Computed values

## Cs2RbTlPd2S4 (No. 8)
DFT-PBEsol results
average volume per atom: 26.8 A^3/atom

## Pb2ClF5 (No. 107)
DFT-HSE06 results
average volume per atom: 24.7 A^3/atom

## Sn2Si7C (No. 160), under biaxial strain of +1.5% in the (0001) plane
GFN1-xTB (tight binding) results
average volume per atom: 21.7 A^3/atom

## YWF6 (No. 225)
DFT-HSE06 results
average volume per atom: 18.6 A^3/atom